Relaxed structures from a DFT study of Cl at the coincidence interface of Cu(111) with two sheets of 2H-MoS2

They can include metastable forms and reference structures, such as a clean host or a free molecule. Learned potentials proposed many of the starting structures, and made any amorphous part.

A periodic cell (ClCu113Mo24S48), relaxed in r2SCAN+rVV10 with the first 31 atoms held:
186
Lattice="-10.0695 4.3602 0 1.2587 -10.9005 0 0 0 24.2559" pbc="T T T"
Cu -2.632 -4.004 0.628
Cu -3.869 -6.248 0.667
Cu -1.297 -6.196 0.668
Cu -5.198 -4.065 0.668
Cu -0.071 -3.953 0.667
Cu -3.957 -1.812 0.667
Cu -1.402 -1.752 0.668
Cu 1.121 -10.512 0.813
Cu -2.593 -8.385 0.753
Cu -0.075 -8.361 0.813
Cu -6.429 -6.229 0.761
Cu -7.684 -4.04 0.813
Cu -8.876 -1.82 0.761
Cu -6.446 -1.847 0.753
Cu -7.65 0.378 0.776
Cu -5.177 0.36 0.776
Cu -2.661 0.397 0.761
Cu -6.398 2.511 0.776
Cu -8.927 2.58 0.753
S -2.632 -4.004 22.599
S -2.005 -9.454 22.706
S -7.037 -7.277 22.706
S -3.888 -6.867 22.655
S -0.783 -6.52 22.654
S -8.926 -4.731 22.714
S -5.735 -4.347 22.654
S -7.665 -1.823 22.706
S -4.483 -1.485 22.655
S -1.378 -1.145 22.654
S -9.595 0.699 22.655
S -6.408 1.083 22.722
Cu -2.61 -6.903 2.735
Cu -3.883 -4.748 2.693
Cu -1.371 -4.728 2.696
Cu -5.148 -2.588 2.733
Cu -2.645 -2.561 2.693
Cu -0.142 -2.544 2.732
Cu -1.365 -9.089 2.806
Cu -7.68 -6.913 2.807
Cu -5.137 -6.913 2.765
Cu -0.103 -6.901 2.784
Cu -6.401 -4.756 2.784
Cu -8.926 -4.738 2.847
Cu -7.665 -2.57 2.807
Cu -8.937 -0.366 2.764
Cu -6.413 -0.392 2.781
Cu -3.9 -0.392 2.762
Cu -1.397 -0.374 2.779
Cu -7.682 1.815 2.783
Cu -5.138 1.81 2.782
Cu -0.124 -9.84 4.841
Cu -3.885 -7.638 4.807
Cu -1.376 -7.638 4.822
Cu -7.66 -5.477 4.845
Cu -5.133 -5.468 4.818
Cu -2.632 -5.464 4.797
Cu -0.13 -5.463 4.817
Cu -8.928 -3.286 4.846
Cu -6.392 -3.301 4.821
Cu -3.883 -3.307 4.793
Cu -1.39 -3.301 4.792
Cu -7.673 -1.113 4.816
Cu -5.147 -1.133 4.804
Cu -2.642 -1.132 4.804
Cu -0.134 -1.123 4.815
Cu -8.947 1.068 4.803
Cu -6.413 1.068 4.801
Cu -3.894 1.062 4.811
Cu -7.668 3.253 4.818
Cu -2.645 -8.372 6.847
Cu -7.682 0.33 6.837
Cu -5.16 0.323 6.832
Cu -6.412 2.518 6.844
Cu 1.137 -10.579 6.863
Cu -0.119 -8.377 6.867
Cu -6.396 -6.212 6.875
Cu -3.882 -6.2 6.896
Cu -1.384 -6.196 6.895
Cu -7.644 -4.026 6.861
Cu -5.133 -4.036 6.901
Cu -2.637 -4.038 6.915
Cu -0.137 -4.03 6.884
Cu -6.403 -1.861 6.86
Cu -3.896 -1.873 6.875
Cu -1.394 -1.877 6.871
Cu -8.933 -1.839 6.873
Cu -2.654 0.318 6.857
Cu -8.946 2.505 6.852
Cu -1.403 -9.098 8.843
Cu -7.674 -6.956 8.889
Cu -5.133 -6.953 8.927
Cu -0.117 -6.919 8.933
Cu -6.393 -4.778 8.941
Cu -8.898 -4.745 8.85
Cu -7.666 -2.58 8.903
Cu -0.141 -2.583 8.946
Cu -8.947 -0.375 8.911
Cu -6.429 -0.414 8.856
Cu -3.931 -0.428 8.898
Cu -1.4 -0.436 8.86
Cu -7.678 1.779 8.853
Cu -5.157 1.776 8.864
Cu -2.628 -6.945 8.975
Cu -3.889 -4.78 9.017
Cu -1.385 -4.759 9.007
Cu -5.16 -2.603 8.96
Cu -2.656 -2.597 8.995
Cu -6.43 1.041 10.843
Cu -7.628 -5.527 10.908
Cu -8.897 -3.27 10.908
Cu -7.683 -1.101 10.896
Cu -3.986 1.028 10.888
Cu -7.656 3.195 10.897
Cl -0.257 -9.973 11.022
Cu -3.875 -7.738 10.986
Cu -1.349 -7.629 10.996
Cu -5.16 -5.574 11.048
Cu -0.064 -5.454 11.033
Cu -6.473 -3.346 10.985
Cu -2.777 -1.205 11.023
Cu -0.088 -1.151 10.957
Cu -5.256 -1.137 10.964
Cu -8.897 1.089 10.957
Cu -2.617 -5.515 11.088
Cu -3.973 -3.352 11.08
Cu -1.377 -3.279 11.067
S -3.69 -8.659 13.304
S -8.678 -6.55 13.34
S -5.546 -6.115 13.338
S -7.438 -3.594 13.292
S -9.393 -1.058 13.333
S -6.18 -0.717 13.297
S -8.107 1.832 13.301
S -0.577 -8.241 13.359
S -2.444 -5.754 13.385
S -4.286 -3.256 13.375
S -1.187 -2.914 13.367
S -3.058 -0.392 13.356
Mo -2.013 -9.418 14.892
Mo -7.025 -7.241 14.902
Mo -3.898 -6.869 14.932
Mo -8.93 -4.687 14.879
Mo -5.784 -4.323 14.927
Mo -7.674 -1.789 14.886
Mo -4.524 -1.435 14.925
Mo -1.365 -1.075 14.922
Mo -9.562 0.752 14.922
Mo -6.411 1.117 14.875
Mo -0.762 -6.493 14.95
Mo -2.638 -3.967 14.974
S -6.217 -0.69 16.449
S -3.688 -8.712 16.453
S -0.537 -8.346 16.46
S -8.704 -6.497 16.453
S -5.582 -6.145 16.48
S -2.44 -5.795 16.519
S -7.484 -3.598 16.45
S -4.334 -3.234 16.507
S -1.147 -2.868 16.503
S -9.329 -1.06 16.478
S -3.05 -0.328 16.467
S -8.071 1.842 16.454
S -3.912 -6.929 19.523
S -0.73 -6.565 19.524
S -5.801 -4.37 19.525
S -2.632 -4.004 19.477
S -4.525 -1.433 19.523
S -1.365 -1.076 19.524
S -9.529 0.71 19.523
S -2.006 -9.441 19.552
S -7.048 -7.285 19.553
S -8.926 -4.731 19.566
S -7.652 -1.828 19.553
S -6.408 1.083 19.559
Mo -2.429 -5.817 21.044
Mo -4.303 -3.273 21.044
Mo -1.163 -2.921 21.044
Mo -3.686 -8.724 21.109
Mo -0.539 -8.362 21.115
Mo -8.716 -6.553 21.116
Mo -5.573 -6.182 21.088
Mo -7.453 -3.638 21.115
Mo -9.345 -1.103 21.088
Mo -6.192 -0.731 21.109
Mo -3.047 -0.369 21.088
Mo -8.087 1.802 21.11

A periodic cell (ClCu113Mo24S48), relaxed in r2SCAN+rVV10 with the first 31 atoms held:
186
Lattice="-10.0695 4.3602 0 1.2587 -10.9005 0 0 0 24.2559" pbc="T T T"
Cu -2.632 -4.004 0.628
Cu -3.869 -6.248 0.667
Cu -1.297 -6.196 0.668
Cu -5.198 -4.065 0.668
Cu -0.071 -3.953 0.667
Cu -3.957 -1.812 0.667
Cu -1.402 -1.752 0.668
Cu 1.121 -10.512 0.813
Cu -2.593 -8.385 0.753
Cu -0.075 -8.361 0.813
Cu -6.429 -6.229 0.761
Cu -7.684 -4.04 0.813
Cu -8.876 -1.82 0.761
Cu -6.446 -1.847 0.753
Cu -7.65 0.378 0.776
Cu -5.177 0.36 0.776
Cu -2.661 0.397 0.761
Cu -6.398 2.511 0.776
Cu -8.927 2.58 0.753
S -2.632 -4.004 22.599
S -2.005 -9.454 22.706
S -7.037 -7.277 22.706
S -3.888 -6.867 22.655
S -0.783 -6.52 22.654
S -8.926 -4.731 22.714
S -5.735 -4.347 22.654
S -7.665 -1.823 22.706
S -4.483 -1.485 22.655
S -1.378 -1.145 22.654
S -9.595 0.699 22.655
S -6.408 1.083 22.722
Cu -2.606 -6.895 2.733
Cu -3.884 -4.743 2.697
Cu -1.37 -4.721 2.696
Cu -5.149 -2.584 2.733
Cu -2.647 -2.554 2.697
Cu -0.144 -2.537 2.732
Cu -1.363 -9.081 2.806
Cu -7.683 -6.908 2.807
Cu -5.136 -6.908 2.762
Cu -0.1 -6.896 2.785
Cu -6.402 -4.755 2.785
Cu -8.926 -4.732 2.849
Cu -7.663 -2.568 2.807
Cu -8.936 -0.362 2.761
Cu -6.411 -0.387 2.78
Cu -3.896 -0.386 2.761
Cu -1.397 -0.366 2.784
Cu -7.68 1.819 2.78
Cu -5.135 1.815 2.78
Cu -0.123 -9.825 4.849
Cu -3.877 -7.628 4.8
Cu -1.368 -7.623 4.823
Cu -7.664 -5.469 4.849
Cu -5.132 -5.465 4.817
Cu -2.625 -5.449 4.796
Cu -0.124 -5.449 4.816
Cu -8.924 -3.277 4.849
Cu -6.394 -3.301 4.823
Cu -3.882 -3.298 4.795
Cu -1.389 -3.286 4.794
Cu -7.672 -1.105 4.809
Cu -5.144 -1.124 4.798
Cu -2.642 -1.12 4.815
Cu -0.138 -1.109 4.821
Cu -8.946 1.08 4.798
Cu -6.409 1.077 4.796
Cu -3.889 1.072 4.81
Cu -7.666 3.261 4.81
Cu -2.617 -8.354 6.839
Cu -6.398 -1.863 6.838
Cu -7.681 0.34 6.824
Cu -5.143 0.334 6.825
Cu -8.956 2.528 6.837
Cu -6.407 2.537 6.826
Cu 1.129 -10.561 6.881
Cu -0.115 -8.36 6.882
Cu -6.401 -6.198 6.872
Cu -3.874 -6.183 6.883
Cu -1.375 -6.171 6.899
Cu -7.656 -4.024 6.883
Cu -5.13 -4.03 6.9
Cu -2.635 -4.016 6.919
Cu -0.139 -4.006 6.881
Cu -3.891 -1.86 6.882
Cu -8.93 -1.827 6.872
Cu -1.397 -1.847 6.897
Cu -2.64 0.337 6.87
Cu -6.411 -0.422 8.8
Cu -7.704 1.811 8.799
Cu -5.121 1.816 8.801
Cu -1.378 -9.097 8.894
Cu -7.675 -6.932 8.893
Cu -5.125 -6.919 8.906
Cu -0.111 -6.901 8.937
Cu -6.395 -4.762 8.938
Cu -8.928 -4.746 8.902
Cu -7.662 -2.567 8.894
Cu -8.949 -0.363 8.905
Cu -3.903 -0.412 8.904
Cu -1.4 -0.392 8.936
Cu -2.613 -6.915 8.962
Cu -3.882 -4.752 9.016
Cu -1.378 -4.73 9.014
Cu -5.155 -2.589 8.96
Cu -2.649 -2.572 9.014
Cu -0.139 -2.552 8.958
Cu -0.119 -9.813 10.917
Cu -7.689 -5.488 10.919
Cu -8.909 -3.304 10.919
Cu -7.682 -1.154 10.882
Cl -6.406 1.069 10.922
Cu -3.851 1.079 10.881
Cu -7.699 3.273 10.883
Cu -3.809 -7.65 10.972
Cu -1.308 -7.666 10.985
Cu -5.163 -5.547 11.033
Cu -0.049 -5.443 11.031
Cu -6.459 -3.345 10.985
Cu -5.195 -1.185 10.966
Cu -2.696 -1.068 11.03
Cu -0.14 -1.049 10.982
Cu -8.973 1.137 10.966
Cu -2.585 -5.493 11.087
Cu -3.939 -3.324 11.087
Cu -1.383 -3.237 11.086
S -3.664 -8.685 13.342
S -0.556 -8.352 13.298
S -8.72 -6.575 13.296
S -5.548 -6.153 13.335
S -7.436 -3.634 13.299
S -9.386 -1.099 13.334
S -6.172 -0.777 13.344
S -3.036 -0.41 13.333
S -8.135 1.8 13.341
S -2.436 -5.792 13.378
S -4.278 -3.287 13.378
S -1.187 -2.945 13.377
Mo -1.995 -9.46 14.898
Mo -7.04 -7.268 14.898
Mo -3.892 -6.9 14.934
Mo -0.753 -6.555 14.928
Mo -8.927 -4.733 14.881
Mo -5.78 -4.362 14.928
Mo -7.676 -1.834 14.9
Mo -4.509 -1.47 14.933
Mo -1.367 -1.105 14.926
Mo -9.568 0.71 14.933
Mo -6.41 1.08 14.884
Mo -2.633 -4.007 14.974
S -3.681 -8.744 16.456
S -0.526 -8.385 16.455
S -8.706 -6.533 16.454
S -5.584 -6.183 16.477
S -2.42 -5.841 16.509
S -7.479 -3.643 16.456
S -4.328 -3.274 16.509
S -1.151 -2.905 16.508
S -9.343 -1.113 16.478
S -6.211 -0.73 16.457
S -3.043 -0.363 16.476
S -8.076 1.814 16.456
S -3.912 -6.93 19.523
S -0.73 -6.567 19.525
S -5.801 -4.372 19.525
S -2.632 -4.005 19.476
S -4.525 -1.435 19.523
S -1.365 -1.077 19.525
S -9.529 0.709 19.523
S -2.006 -9.441 19.553
S -7.048 -7.286 19.553
S -8.926 -4.732 19.566
S -7.653 -1.829 19.553
S -6.408 1.082 19.558
Mo -2.429 -5.817 21.044
Mo -4.303 -3.274 21.044
Mo -1.164 -2.923 21.044
Mo -3.687 -8.724 21.109
Mo -0.538 -8.363 21.115
Mo -8.716 -6.553 21.115
Mo -5.573 -6.182 21.088
Mo -7.453 -3.639 21.115
Mo -9.345 -1.103 21.088
Mo -6.192 -0.731 21.109
Mo -3.047 -0.369 21.088
Mo -8.087 1.801 21.109

A periodic cell (ClCu113Mo24S48), relaxed in r2SCAN+rVV10 with the first 31 atoms held:
186
Lattice="-10.0695 4.3602 0 1.2587 -10.9005 0 0 0 24.2559" pbc="T T T"
Cu -2.632 -4.004 0.628
Cu -3.869 -6.248 0.667
Cu -1.297 -6.196 0.668
Cu -5.198 -4.065 0.668
Cu -0.071 -3.953 0.667
Cu -3.957 -1.812 0.667
Cu -1.402 -1.752 0.668
Cu 1.121 -10.512 0.813
Cu -2.593 -8.385 0.753
Cu -0.075 -8.361 0.813
Cu -6.429 -6.229 0.761
Cu -7.684 -4.04 0.813
Cu -8.876 -1.82 0.761
Cu -6.446 -1.847 0.753
Cu -7.65 0.378 0.776
Cu -5.177 0.36 0.776
Cu -2.661 0.397 0.761
Cu -6.398 2.511 0.776
Cu -8.927 2.58 0.753
S -2.632 -4.004 22.599
S -2.005 -9.454 22.706
S -7.037 -7.277 22.706
S -3.888 -6.867 22.655
S -0.783 -6.52 22.654
S -8.926 -4.731 22.714
S -5.735 -4.347 22.654
S -7.665 -1.823 22.706
S -4.483 -1.485 22.655
S -1.378 -1.145 22.654
S -9.595 0.699 22.655
S -6.408 1.083 22.722
Cu -2.609 -6.891 2.732
Cu -3.882 -4.736 2.693
Cu -1.368 -4.716 2.697
Cu -5.151 -2.578 2.736
Cu -2.646 -2.55 2.697
Cu -0.142 -2.534 2.733
Cu -1.366 -9.076 2.806
Cu -7.683 -6.902 2.804
Cu -5.136 -6.905 2.76
Cu -0.103 -6.891 2.783
Cu -8.929 -4.727 2.849
Cu -6.401 -4.747 2.783
Cu -7.667 -2.564 2.809
Cu -8.935 -0.359 2.762
Cu -6.412 -0.386 2.782
Cu -3.898 -0.381 2.764
Cu -1.398 -0.364 2.783
Cu -7.679 1.823 2.78
Cu -5.136 1.817 2.781
Cu -0.132 -9.818 4.845
Cu -3.881 -7.621 4.798
Cu -1.374 -7.614 4.822
Cu -7.663 -5.458 4.843
Cu -5.132 -5.452 4.808
Cu -2.627 -5.44 4.795
Cu -0.125 -5.441 4.816
Cu -8.932 -3.267 4.85
Cu -6.396 -3.289 4.826
Cu -3.881 -3.286 4.799
Cu -1.386 -3.279 4.798
Cu -7.672 -1.102 4.816
Cu -5.144 -1.117 4.804
Cu -2.642 -1.114 4.817
Cu -0.135 -1.103 4.817
Cu -8.945 1.087 4.799
Cu -6.41 1.082 4.797
Cu -3.891 1.08 4.815
Cu -7.668 3.269 4.808
Cu -2.626 -8.348 6.846
Cu -7.674 0.341 6.824
Cu -5.146 0.343 6.833
Cu -8.95 2.531 6.842
Cu -6.403 2.538 6.823
Cu 1.113 -10.542 6.856
Cu -0.122 -8.347 6.88
Cu -6.403 -6.182 6.859
Cu -3.87 -6.167 6.868
Cu -1.377 -6.16 6.896
Cu -7.661 -4.006 6.875
Cu -5.131 -4.012 6.892
Cu -2.631 -4 6.92
Cu -0.131 -3.997 6.889
Cu -8.93 -1.812 6.881
Cu -6.397 -1.843 6.86
Cu -3.891 -1.846 6.891
Cu -1.395 -1.837 6.894
Cu -2.648 0.347 6.881
Cu -7.717 -6.899 8.835
Cu -5.111 -6.9 8.849
Cu -7.681 1.784 8.797
Cu -5.138 1.807 8.84
Cu -1.381 -9.079 8.892
Cu -0.115 -6.88 8.936
Cu -8.932 -4.726 8.895
Cu -6.39 -4.735 8.926
Cu -7.665 -2.547 8.897
Cu -6.409 -0.383 8.854
Cu -3.91 -0.395 8.918
Cu -1.408 -0.381 8.943
Cu -8.934 -0.34 8.926
Cu -2.619 -6.903 8.954
Cu -3.875 -4.738 9.01
Cu -1.368 -4.714 9.014
Cu -5.156 -2.566 8.963
Cu -2.653 -2.56 9.018
Cu -0.139 -2.538 8.965
Cu -6.389 1.027 10.826
Cu -0.141 -9.789 10.907
Cu -7.718 -5.422 10.903
Cu -8.915 -3.265 10.913
Cu -7.664 -1.088 10.896
Cu -3.912 1.069 10.876
Cu -3.77 -7.688 10.97
Cu -1.311 -7.656 10.981
Cu -5.114 -5.449 11.039
Cu -0.05 -5.438 11.043
Cu -6.46 -3.307 10.983
Cu -5.224 -1.106 10.979
Cu -2.713 -1.057 11.045
Cu -0.2 -1.03 10.994
Cu -8.913 1.093 10.989
Cl -7.553 3.24 10.955
Cu -2.581 -5.484 11.079
Cu -3.932 -3.28 11.085
Cu -1.362 -3.233 11.085
S -3.698 -8.728 13.307
S -0.559 -8.386 13.28
S -7.432 -3.658 13.298
S -9.394 -1.133 13.339
S -6.177 -0.785 13.308
S -3.036 -0.446 13.322
S -9.966 4.277 13.284
S -5.531 -6.138 13.38
S -2.437 -5.82 13.378
S -4.278 -3.309 13.382
S -1.189 -2.985 13.385
S -8.154 1.699 13.373
Mo -3.888 -6.931 14.935
Mo -0.757 -6.592 14.925
Mo -8.928 -4.77 14.865
Mo -5.781 -4.375 14.942
Mo -7.675 -1.859 14.896
Mo -4.515 -1.494 14.926
Mo -1.366 -1.138 14.917
Mo -6.414 1.037 14.889
Mo -3.266 1.409 14.874
Mo -8.29 3.588 14.889
Mo -2.637 -4.038 14.981
Mo -9.582 0.661 14.955
S -0.532 -8.43 16.438
S -8.7 -6.568 16.438
S -4.938 2.121 16.449
S -5.583 -6.216 16.478
S -2.421 -5.877 16.512
S -7.495 -3.671 16.454
S -4.327 -3.289 16.516
S -1.164 -2.928 16.518
S -9.346 -1.163 16.485
S -6.212 -0.763 16.457
S -3.045 -0.385 16.46
S -8.078 1.777 16.465
S -3.912 -6.931 19.522
S -0.73 -6.568 19.525
S -5.801 -4.373 19.525
S -2.632 -4.007 19.477
S -4.525 -1.435 19.522
S -1.365 -1.078 19.525
S -9.529 0.708 19.523
S -2.007 -9.442 19.552
S -7.048 -7.287 19.553
S -8.926 -4.733 19.566
S -7.652 -1.83 19.553
S -6.408 1.081 19.559
Mo -2.43 -5.818 21.044
Mo -4.303 -3.274 21.044
Mo -1.163 -2.924 21.044
Mo -3.686 -8.724 21.11
Mo -0.539 -8.363 21.115
Mo -8.715 -6.554 21.115
Mo -5.573 -6.183 21.088
Mo -7.453 -3.64 21.115
Mo -9.345 -1.104 21.088
Mo -6.191 -0.733 21.109
Mo -3.048 -0.37 21.088
Mo -8.087 1.801 21.11

A periodic cell (ClCu113Mo24S48), relaxed in r2SCAN+rVV10 with the first 31 atoms held:
186
Lattice="-10.0695 4.3602 0 1.2587 -10.9005 0 0 0 24.2559" pbc="T T T"
Cu -2.632 -4.004 0.628
Cu -3.869 -6.248 0.667
Cu -1.297 -6.196 0.668
Cu -5.198 -4.065 0.668
Cu -0.071 -3.953 0.667
Cu -3.957 -1.812 0.667
Cu -1.402 -1.752 0.668
Cu 1.121 -10.512 0.813
Cu -2.593 -8.385 0.753
Cu -0.075 -8.361 0.813
Cu -6.429 -6.229 0.761
Cu -7.684 -4.04 0.813
Cu -8.876 -1.82 0.761
Cu -6.446 -1.847 0.753
Cu -7.65 0.378 0.776
Cu -5.177 0.36 0.776
Cu -2.661 0.397 0.761
Cu -6.398 2.511 0.776
Cu -8.927 2.58 0.753
S -2.632 -4.004 22.599
S -2.005 -9.454 22.706
S -7.037 -7.277 22.706
S -3.888 -6.867 22.655
S -0.783 -6.52 22.654
S -8.926 -4.731 22.714
S -5.735 -4.347 22.654
S -7.665 -1.823 22.706
S -4.483 -1.485 22.655
S -1.378 -1.145 22.654
S -9.595 0.699 22.655
S -6.408 1.083 22.722
Cu -2.619 -6.882 2.726
Cu -3.897 -4.725 2.691
Cu -1.379 -4.702 2.69
Cu -5.162 -2.568 2.736
Cu -2.657 -2.542 2.698
Cu -0.15 -2.522 2.736
Cu -1.377 -9.07 2.804
Cu -7.694 -6.89 2.809
Cu -5.149 -6.892 2.757
Cu -0.113 -6.879 2.777
Cu -8.942 -4.717 2.849
Cu -6.417 -4.734 2.785
Cu -7.678 -2.55 2.807
Cu -6.418 -0.375 2.784
Cu -3.905 -0.374 2.768
Cu -1.408 -0.357 2.787
Cu -8.943 -0.344 2.76
Cu -7.688 1.834 2.781
Cu -5.147 1.826 2.781
Cu -0.15 -9.803 4.847
Cu -3.902 -7.6 4.788
Cu -1.396 -7.596 4.807
Cu -7.693 -5.433 4.848
Cu -5.163 -5.426 4.805
Cu -2.651 -5.415 4.773
Cu -0.144 -5.413 4.801
Cu -6.422 -3.26 4.827
Cu -3.908 -3.264 4.8
Cu -1.408 -3.255 4.798
Cu -8.955 -3.243 4.843
Cu -7.687 -1.071 4.814
Cu -5.164 -1.098 4.813
Cu -2.66 -1.099 4.826
Cu -0.154 -1.083 4.827
Cu -8.958 1.113 4.805
Cu -6.426 1.102 4.803
Cu -3.91 1.095 4.814
Cu -7.688 3.293 4.809
Cu -2.667 -8.329 6.829
Cu -3.926 -6.127 6.838
Cu -1.406 -6.118 6.849
Cu -7.7 0.392 6.846
Cu -5.177 0.37 6.844
Cu -6.444 2.575 6.82
Cu 1.09 -10.52 6.883
Cu -0.157 -8.323 6.862
Cu -6.446 -6.145 6.861
Cu -7.7 -3.972 6.879
Cu -5.173 -3.969 6.895
Cu -2.668 -3.963 6.905
Cu -0.158 -3.951 6.88
Cu -8.946 -1.765 6.851
Cu -6.43 -1.802 6.872
Cu -3.922 -1.812 6.913
Cu -1.419 -1.802 6.919
Cu -2.678 0.357 6.878
Cu -8.975 2.573 6.857
Cu -1.429 -9.08 8.849
Cu -2.686 -6.837 8.822
Cu -5.206 1.845 8.837
Cu -7.727 -6.859 8.891
Cu -5.191 -6.86 8.863
Cu -0.126 -6.824 8.852
Cu -8.989 -4.689 8.901
Cu -6.441 -4.692 8.925
Cu -7.705 -2.506 8.904
Cu -8.976 -0.29 8.919
Cu -6.453 -0.338 8.877
Cu -7.724 1.862 8.851
Cu -3.927 -4.69 8.988
Cu -1.408 -4.652 8.978
Cu -5.198 -2.521 8.986
Cu -2.69 -2.508 9.028
Cu -0.167 -2.472 8.98
Cu -3.959 -0.345 8.958
Cu -1.447 -0.331 8.982
Cu -6.494 1.14 10.839
Cu -4.038 -7.608 10.877
Cu -7.733 -5.397 10.908
Cu -8.938 -3.218 10.889
Cu -7.727 -1.035 10.896
Cu -4.043 1.083 10.938
Cu -7.723 3.335 10.864
Cu -0.175 -9.74 10.97
Cl -1.644 -7.552 11.001
Cu -5.219 -5.454 10.999
Cu -0.076 -5.32 11.003
Cu -6.499 -3.266 11.002
Cu -5.291 -1.057 11.024
Cu -0.156 -0.966 11.027
Cu -8.928 1.215 10.987
Cu -2.686 -5.323 11.054
Cu -3.988 -3.232 11.087
Cu -1.389 -3.163 11.081
Cu -2.735 -1 11.07
S -5.465 -6.293 13.315
S -7.327 -3.777 13.312
S -9.288 -1.243 13.295
S -6.063 -0.893 13.311
S -8.017 1.649 13.292
S -4.824 2.016 13.318
S -9.886 4.172 13.326
S -0.368 -8.581 13.369
S -2.358 -5.889 13.387
S -4.192 -3.401 13.385
S -1.101 -3.062 13.379
S -2.934 -0.557 13.365
Mo -3.8 -7.05 14.903
Mo -0.651 -6.706 14.899
Mo -8.794 -4.892 14.923
Mo -5.678 -4.5 14.929
Mo -7.574 -1.962 14.886
Mo -4.419 -1.602 14.948
Mo -9.467 0.566 14.907
Mo -6.31 0.934 14.873
Mo -3.148 1.283 14.916
Mo -8.196 3.478 14.889
Mo -2.541 -4.133 14.976
Mo -1.271 -1.249 14.952
S -9.254 -1.255 16.448
S -7.98 1.661 16.44
S -4.85 2.021 16.447
S -0.421 -8.518 16.467
S -5.475 -6.336 16.461
S -2.326 -5.991 16.483
S -7.358 -3.758 16.469
S -4.233 -3.411 16.517
S -1.041 -3.06 16.51
S -6.127 -0.861 16.456
S -2.952 -0.504 16.502
S -9.845 4.201 16.48
S -3.908 -6.934 19.523
S -0.727 -6.57 19.525
S -5.798 -4.376 19.526
S -2.628 -4.01 19.477
S -4.522 -1.439 19.523
S -1.361 -1.082 19.526
S -9.525 0.705 19.524
S -2.004 -9.444 19.553
S -7.043 -7.29 19.554
S -8.922 -4.736 19.567
S -7.65 -1.832 19.553
S -6.405 1.078 19.559
Mo -2.427 -5.82 21.044
Mo -4.3 -3.277 21.044
Mo -1.161 -2.926 21.044
Mo -3.685 -8.726 21.11
Mo -0.537 -8.365 21.116
Mo -8.713 -6.556 21.116
Mo -5.57 -6.186 21.088
Mo -7.451 -3.641 21.116
Mo -9.343 -1.106 21.088
Mo -6.19 -0.734 21.11
Mo -3.045 -0.371 21.087
Mo -8.085 1.799 21.11
